{"formula": "4H-carborundum", "case": "zirconium substituting for carbon (Zr_{C}), 4H crystal with 1E20 cm-3 defects of charge +2, Zr sitting off the k-type C lattice site, carrier-phonon scattering omitted", "xc": "HSE06 (partly with r2SCAN force constants) + T-matrix and Boltzmann transport", "remark": "the same calculation in r2SCAN missed its lab check on dopants that give free carriers; the defect's scattering is probably a little low; from a small supercell, whose images affect the defect strongly", "300 K lattice thermal conductivity k⊥c [W/m·K]": 118, "c-axis lattice thermal conductivity κL at 300 K [W/m·K]": 115}
{"formula": "diamond (carbon)", "case": "substitutional palladium dopant (Pd_{C}), charge state -1, 3 unpaired electrons, free-carrier scattering neglected, defect concentration 1 × 10²⁰ cm⁻³", "xc": "HSE06 (partly with r2SCAN force constants) + T-matrix and Boltzmann transport", "remark": "the same calculation in r2SCAN missed its lab check on dopants that give free carriers; leaves out scattering by the defect's spin or reorientation; from a small supercell, whose images affect the defect strongly", "phonon thermal conductivity at 300 K with the defect's mass mismatch but unchanged force constants [W/m·K]": 582, "lattice thermal conductivity at 300 K with defect scattering from force-constant changes only [W/m·K]": 948}
{"formula": "alpha-Al2O3", "sg": "R-3c", "case": "Gd on Al's site, neutral, 1e20 defects/cm³, averaged over directions", "xc": "HSE06 (partly with r2SCAN force constants) + T-matrix and Boltzmann transport", "remark": "the same calculation in r2SCAN missed its lab check; may not be converged in the phonon mesh", "phonon thermal conductivity at 300 K with the defect's mass mismatch but unchanged force constants [W/m·K]": 27.3, "lattice thermal conductivity at 300 K with defect scattering from force-constant changes only [W/m·K]": 29.1}
{"formula": "IGZO (ZnInGaO4)", "sg": "R3m", "case": "antimony substituting for zinc (Sb_{Zn}), ordered approximant, net defect charge +3 e, 1×10²⁶ defects/m³, e-ph scattering omitted", "xc": "r2SCAN + T-matrix and Boltzmann transport", "remark": "this method missed its lab check on dopants that give free carriers; the defect's scattering is probably a little low; the real, disordered material conducts heat much less well", "300 K lattice thermal conductivity k⊥c [W/m·K]": 19.6, "c-axis lattice thermal conductivity κL at 300 K [W/m·K]": 15.2}
{"formula": "wurtzite aluminium nitride", "sg": "P63mc", "case": "vanadium substituting for aluminum, neutral defect with 2 unpaired electrons, concentration 1 × 10²⁰ cm⁻³", "xc": "HSE06 (partly with r2SCAN force constants) + T-matrix and Boltzmann transport", "remark": "the same calculation in r2SCAN missed its lab check; leaves out scattering by the defect's spin or reorientation", "300 K lattice thermal conductivity k⊥c [W/m·K]": 198, "c-axis lattice thermal conductivity κL at 300 K [W/m·K]": 187}
{"formula": "magnesia (MgO)", "sg": "Fm-3m", "case": "bismuth substituting for magnesium (Bi_{Mg}), charge state +1, free-carrier scattering neglected, defect concentration 1 × 10²⁰ cm⁻³", "xc": "HSE06 (partly with r2SCAN force constants) + T-matrix and Boltzmann transport", "remark": "the same calculation in r2SCAN missed its lab check on dopants that give free carriers; the defect's scattering is probably a little low", "lattice thermal conductivity at 300 K with defect scattering from force-constant changes only [W/m·K]": 40.7}
{"formula": "α-Ga2O3", "sg": "R-3c", "case": "F on O's site, charge +1, no free-carrier scattering, 1e20 defects/cm³, averaged over directions", "xc": "HSE06 (partly with r2SCAN force constants) + T-matrix and Boltzmann transport", "remark": "the same calculation in r2SCAN missed its lab check on dopants that give free carriers; the defect's scattering is probably a little low", "lattice thermal conductivity at 300 K with defect scattering from force-constant changes only [W/m·K]": 14.3}
{"formula": "zinc-blende GaP", "sg": "F-43m", "case": "H on P's site, charge +2, H relaxed off the site, no free-carrier scattering, 1e20 defects/cm³", "xc": "PBEsol (partly with r2SCAN force constants) + T-matrix and Boltzmann transport", "remark": "the same calculation in r2SCAN missed its lab check on dopants that give free carriers; rough, as an atom is too loosely held to be harmonic", "phonon thermal conductivity at 300 K with the defect's mass mismatch but unchanged force constants [W/m·K]": 83.8}